Computed values

| Compound | Space group | System | Functional | Remark | Result | observed |
|---|---|---|---|---|---|---|
| Ti<sub>3</sub>Ta<sub>3</sub>Al<sub>2</sub>C<sub>4</sub> | P3m1, No. 156 | Hf<sub>Ti</sub> center (site 2 of 3), with 16.7% hafnium | rVV10 | - | DOS within ~0.4 eV of E<sub>F</sub> 0.315 states/eV per atom | - |
| WGeSi | P4/nmm, No. 129 | - | GGA-PBEsol | - | DOS within ~0.4 eV of E<sub>F</sub> 0.202 states/eV per atom | - |
| Sc4InN5 | Immm | (010) surface, 9.0 Å film | r²SCAN | - | mean nearest-neighbour (NN) spacing 2.217 Å; slab thickness between the outermost nuclei 6.889 Å; shortest interatomic distance d<sub>min</sub> 2.182 Å | - |
| Ir<sub>3</sub>Pt | P6<sub>3</sub>/mmc, No. 194 | - | GGA-PBEsol | - | average volume per atom 14 Å^3/atom | - |
| BeO (beryllium monoxide) | P4<sub>2</sub>/mnm, No. 136 | Ga<sub>Be</sub> center, 1 of 16 replaced | r²SCAN | - | energy of substitution 6.6 eV | - |
| Ni (nickel) | Fm-3m, No. 225 | - | GGA-PBE | - | total magnetic moment per atom 0.7 μB/atom | saturation moment per atom = 0.62 μB (0 K) |
| InGa<sub>2</sub>AlO<sub>6</sub> | R3, No. 146 | Sn<sub>In</sub> center, 1 of 4 replaced | PET-OMat-S+D3(BJ) (machine-learned potential) | - | energy of substitution 0.9 eV | - |
| FeRu<sub>3</sub> | P6<sub>3</sub>/mmc, No. 194 | - | LDA | - | DOS within ~0.2 eV of E<sub>F</sub> 0.867 states/eV per atom | - |
| CsCl-type IrAl | - | Cd<sub>Al</sub> center, 1 of 16 replaced | RPBE | - | DOS within ~0.4 eV of E<sub>F</sub> 0.196 states/eV per atom | - |
| Zn<sub>4</sub>Hg<sub>4</sub>S<sub>4</sub>Te<sub>3</sub>Se | P3m1, No. 156 | - | Stillinger-Weber (force field) | - | elastic stiffness coefficient c<sub>44</sub> 22.55 GPa; highest Gamma-point phonon wavenumber of the calculated cell 402.6 1/cm; mixing enthalpy with respect to P3m1 ZnHgSSe and P3m1 ZnHgSTe 0.669 meV/atom | - |
| BaSi<sub>2</sub> (barium silicide) | I4<sub>1</sub>/amd, No. 141 | - | r²SCAN | - | computed energy gap 0.0 eV | BaSi2 (phase not stated): band gap = 1.3 eV (approximate value) |
| MoSeTe | P-6m2, No. 187 | Bi<sub>Se</sub> center, 1 of 8 replaced | LDA | doubtful: it includes the strain energy of another functional's geometry | energy of substitution 1.9 eV | - |
| ordered In<sub>0.6</sub>Ga<sub>0.4</sub>As | Imm2, No. 44 | - | PET-OMAD-S+D3(BJ) (machine-learned potential) | - | Voigt–Reuss–Hill shear modulus 28.13 GPa; aggregate Young's modulus Y (VRH) 73.36 GPa; ν<sub>H</sub> 0.304; estimated Vickers hardness (empirical correlation) 4.247 GPa; longitudinal wave speed c<sub>L</sub> in a polycrystal 4.196 km s⁻¹; isotropic aggregate V<sub>S</sub> 2.226 km s⁻¹ | - |
| TiNiGe2 | Pmn21 | (100) surface, 3.9 Å film | GGA-PBEsol | - | surface energy 1.3 J/m2 | - |
| TiO2(B) | C2/m | - | HSE03 | - | computed energy gap 4.0 eV | band gap = 3.0 eV (TiO2 (B), n-type) |
| ordered Ge<sub>0.75</sub>Si<sub>0.25</sub>(10-10) slab | P6<sub>3</sub>mc, No. 186 | hydrogen-terminated film, 13.7 Å thick | GGA-PBEsol | - | computed minimum direct band gap 0.576 eV | - |
| Ta<sub>2</sub>WMoS<sub>8</sub> | Pmm2, No. 25 | - | GGA-PBEsol | - | DOS within ~0.4 eV of E<sub>F</sub> 0.405 states/eV per atom | - |
| Cu3Sb | - | (100) film, about 9 Å thick, with Li for the outermost Cu | GGA-PBE | - | mean nearest-neighbour (NN) spacing 2.604 Å; vertical height h between the lowest and highest atoms 6.685 Å; distance from a substituted site to the nearest host atom in the film 2.650 Å | - |
| Zr<sub>2</sub>TiSiO<sub>8</sub> | I-4m2, No. 119 | - | MACE-MPA-0 (machine-learned potential) | - | average volume per atom 12 Å^3/atom | - |
| AuSn | Cmcm | neutral Sn vacancy, under -1.5% of biaxial strain in the (11-20) plane, 32-atom cell, Sn-rich | WC | doubtful: it includes the strain energy of another functional's geometry | ΔE<sub>f</sub> 1.6 eV | - |
| HfTaSe4 | - | sheet | GGA-PBE | doubtful | DOS within ~0.4 eV of E<sub>F</sub> 0.392 states/eV per atom | - |
| ordered Ge<sub>0.5</sub>Si<sub>2.5</sub>N<sub>4</sub> | I-4, No. 82 | Ga<sub>Si</sub> center (site 2 of 2), 1 of 20 replaced | r²SCAN | - | total spin magnetic moment of the cell 1 μ_B; maximum atom-resolved spin moment 0.065 μ_B | - |
| CaC2-type barium dioxide(001) slab | - | 6.9 Å thick film | MS2 | - | E<sub>vac</sub> − E<sub>VBM</sub> 4.6 eV | - |
| CdZnCl2Br2 | Cm | - | PBE0@PBE | - | computed energy gap 5.1 eV | - |